Simulation summary

Lu<sub>3</sub>AsSeS (Imm2), wavelength: 633, thickness: 10 / r2SCAN, from the optical spectrum / intraband plasma frequency: 5.37 eV
CdZnTeSe (R3m) / HSE06+D3 / theoretical smallest direct gap: 1.72 eV / ρ: 5.78 g/cc / decomposition energy (negative if stable): 32 meV per atom
B<sub>4</sub>AsP<sub>3</sub> (I-42m), temperature: 300 / Boltzmann equation in PET-MAD, on a structure that the potential relaxed and DFT didn't / average phonon thermal conductivity at room temperature from Boltzmann transport with an ML potential: 276.99 W m⁻¹ K⁻¹ / lattice thermal conductivity along the most conductive direction at room temperature from the Boltzmann transport equation with a machine-learned potential: 283.09 W m⁻¹ K⁻¹ / smallest principal value of the MLIP-based BTE lattice thermal conductivity tensor at room temperature: 264.78 W m⁻¹ K⁻¹ / ratio of largest to smallest principal lattice thermal conductivity at room temperature from the phonon Boltzmann equation with a machine-learnt potential: 1.07 / orientation-averaged phonon thermal conductivity at room temperature excluding phonon-isotope scattering (BTE with MLIP force constants): 290.12 W m⁻¹ K⁻¹ / MLIP-predicted mean relative line width of the phonon modes at room temperature from the Peierls-Boltzmann equation: 0.15 %
NO2F (C2/c), (110) surface / r2SCAN+rVV10 / γ<sub>surf</sub>: 0.10 J/m²
Ga<sub>2</sub>SbSe<sub>2</sub> (R-3m) / r2SCAN+rVV10 / B<sub>0</sub>: 27 GPa
In<sub>3</sub>As<sub>2</sub>P (Cmc2<sub>1</sub>) / r2SCAN+rVV10 / magnetic moment: 0.00 μB per atom
Cs<sub>5</sub>Tl<sub>3</sub>Ni<sub>8</sub>Cr<sub>12</sub>O<sub>48</sub> (R3), temperature: 300 / Boltzmann equation in r2SCAN+U / average frequency-normalised phonon broadening at room temperature at the r2SCAN+U level: 5.2 % / relative coherence contribution to the lattice thermal conductivity at room temperature (r2SCAN+U): 79 %
K<sub>3</sub>BaHf<sub>2</sub>W<sub>2</sub>O<sub>12</sub> (P-4m2) / r2SCAN+rVV10 / ρ: 7.45 g/cc / decomposition energy (negative if stable): 2 meV per atom / cohesive energy (E<sub>coh</sub>): 6.41 eV per atom / electronic DOS g(E<sub>F</sub>): 0.18 per eV per atom